hybrid DFT (HSE06) run on Cl-decorated O vacancy near the interface of amorphous Al2O3 on amorphous InGaZnO4, at a depth of 5.1 Å in amorphous Al2O3 from interface 1 (remark: one site in one model; a nearby site is lower; a lower state of another sort isn't counted; a lower structure may be missing; not checked against measurements) finished: passivation reaction energy (negative if exothermic) exchanging atoms with Cl2 molecules (Fermi level at mid-gap of amorphous InGaZnO4) = -0.32 eV, passivation reaction energy (negative if exothermic) from HCl, releasing 1/2 H2 (Fermi level at mid-gap of amorphous InGaZnO4) = 0.66 eV